ZrNbSi₂O₈ in P-4m2 | MACE-MPA-0 (machine-learned potential) | energy of formation: -2.53 eV/atom
AlZnTi₆C₂ in P4/mmm | DFT (r2SCAN) | energy of formation: -0.65 eV/atom
HgZnSeTe in P3m1 | DFT (PBEsol) | energy of formation: -0.32 eV/atom
PbMnSrO₄ in P2₁2₁2₁ | PBE+U | energy of formation: -2.08 eV/atom
PdCoPAs in Pmm2 | DFT (PBEsol) | energy of formation: -0.34 eV/atom
NaPS₃ in C2/m | DFT (PBE) | energy of formation: -0.59 eV/atom
PbSiC₂ in P3m1, P3m1 ordering, 12% unlike pairs | PET-OMat-S (machine-learned potential) | energy of formation: 0.87 eV/atom
Hf₂GaLiO₆ in P4/mmm | SevenNet-0 (machine-learned potential) | energy of formation: -2.29 eV/atom
SnSSe, atomically thin sheet | DFT-LDA (remark: doubtful: it includes the strain energy of another functional's geometry) | energy of formation: -0.09 eV/atom
Ga₅Co₉Y₂Dy₂ in R-3m | DFT (PBE) | energy of formation: -0.38 eV/atom
ZrWS₂Te₂ in Pm | DFT-LDA (remark: doubtful: it includes the strain energy of another functional's geometry) | energy of formation: -0.83 eV/atom
Mg₂Ba in P6₃/mmc | DFT (r2SCAN) | energy of formation: -0.09 eV/atom; vs experimental value: formation enthalpy = -6.4 kJ/mol, or -0.022 eV/atom (MgZn2 type (C14), 298 K)
PdAs₆H₁₂O₄ in C2/m | r2SCAN+rVV10 | energy of formation: -0.25 eV/atom
CsGeI3 in P21/m | SCAN (remark: doubtful: it includes the strain energy of another functional's geometry) | energy of formation: -1.04 eV/atom
In₃PAs₂ in P3m1 | DFT (PBE) | energy of formation: -0.23 eV/atom
Pt₂Sn₂S₇Se in P3m1 | PET-OMat-S+D3(BJ) (machine-learned potential) | energy of formation: -0.47 eV/atom
Fe₂Ba₃O₅Te in P4/mmm | DFT (PBE) (remark: doubtful: it includes the strain energy of another functional's geometry) | energy of formation: -1.89 eV/atom
TlCr₂V₂O₁₀ in C2/m | PBE+U | energy of formation: -1.97 eV/atom
Hf2Au in I4/mmm | SevenNet-l3i5 (machine-learned potential) | energy of formation: -0.45 eV/atom
VMnAs₂ in P-3m1 | DFT (PBE) | energy of formation: -0.33 eV/atom
NiCoHfSi₂ in F222, F222 ordering | DFT (PBEsol) (remark: doubtful: it includes the strain energy of another functional's geometry) | energy of formation: -0.78 eV/atom
TiZr₂WSi₄ in Pm | rVV10 (remark: doubtful: it includes the strain energy of another functional's geometry) | energy of formation: -0.52 eV/atom
ZrTa3C4 in Pmmm | DFT (PBE) | energy of formation: -0.74 eV/atom
Zr₂TiO₆ in P-3m1 | DFT (PBEsol) | energy of formation: -3.28 eV/atom
Hg₂Mg₂SeTe₃ in Cm | DFT-LDA (remark: doubtful: it includes the strain energy of another functional's geometry) | energy of formation: -0.50 eV/atom
V₂AgLaO₆ in P4/mmm | DFT (PBEsol) (remark: doubtful: it includes the strain energy of another functional's geometry) | energy of formation: -2.37 eV/atom
ScInAl2O6 in R3 | SevenNet-0 (machine-learned potential) | energy of formation: -2.76 eV/atom
PbNbCSn in P3m1 | rev-vdW-DF2 | energy of formation: 0.29 eV/atom
Ni₃CoSi₈ in R-3m | LAK (remark: doubtful: it includes the strain energy of another functional's geometry) | energy of formation: -0.21 eV/atom
HgZn4S4Se in R3m | MACE-MPA-0 (machine-learned potential) | energy of formation: -0.64 eV/atom
PbTl₄I₆ in Pbam | DFT (PBEsol) | energy of formation: -0.78 eV/atom
InB₃N₂As₂ in Pmm2 | rev-vdW-DF2 | energy of formation: 0.36 eV/atom